Within rev-vdW-DF2, OOH* on PF3-precovered Rh(111), 3.0 PF3 nm⁻² (in-plane cell area 1.01 nm²) (remark: an adsorbed state may be short-lived) is found to have a minimum adsorbate–surface O–Rh distance of 2.06 Å, an intramolecular O–O bond length of the adsorbed species of 1.58 Å and an O–H bond distance in the adsorbate of 0.98 Å.